First-principles data

compound	symmetry	system	method	remark	common logarithm of the vacancy content per matrix atom that puts half of the O in O–vacancy complexes at 100 °C	common logarithm of the vacancy content per matrix atom that puts half of the O in O–vacancy complexes at 400 °C	common logarithm of the vacancy content per matrix atom that puts half of the O in O–vacancy complexes at 800 °C
NbAl₃	I4/mmm	O bound to the Nb vacancy	RPBE on rescaled r2SCAN geometries	not checked against measurements	-25.6	-14.4	-9.3
Nb	Im-3m	O trapped at a vacancy	PBEsol on rescaled r2SCAN geometries	not checked against measurements	-11.9	-6.7	-4.3
Al	Fm3̄m	O–vacancy complex	r²SCAN	not checked against measurements	-2.4	-1.6	-1.2
Ti₂N	P4₂/mnm	O bound to the Ti vacancy	r²SCAN	not checked against measurements	-6.1	-3.6	-2.4
TiSi2	Cmcm	O trapped at a vacancy of Si, the lowest of the inequivalent Si sites	RPBE on rescaled r2SCAN geometries	not checked against measurements	-17.2	-9.9	-6.5
Pt	Fm3̄m	O–vacancy complex	PBEsol on rescaled r2SCAN geometries	not checked against measurements; run without spin, though r2SCAN would give the crystal moments	-16.6	-9.5	-6.3
Pd	Fm3̄m	O–vacancy complex	r2SCAN+rVV10 on rescaled r2SCAN geometries	not checked against measurements; run without spin, though r2SCAN would give the crystal moments	-12.5	-7.3	-4.9
RuSi	Pm-3m	O trapped at a vacancy of Si	PBEsol on rescaled r2SCAN geometries	not checked against measurements	-13.3	-7.5	-4.7